DFT results

Li$_{3}$SbS$_{4}$ (I$\bar{4}$2m) by r²SCAN shifted to the HSE06 gap -> refractive index in the long-wavelength limit 2.11, ε$_{inf}$ 4.47, refractive index at 589 nm 2.21, long-wavelength refractive-index anisotropy 0.033, birefringence at a wavelength of 589 nm 0.045, ν$_{d}$ 14
BaCdPH (R$\bar{3}$m) by r²SCAN shifted to the HSE06 gap -> refractive index in the long-wavelength limit 2.73, ε$_{inf}$ 7.46, refractive index at 589 nm 3.30, long-wavelength refractive-index anisotropy 0.240, birefringence at a wavelength of 589 nm 0.512, direct optical absorption onset E$_{onset}$ at 1 μm⁻¹ 1.97 eV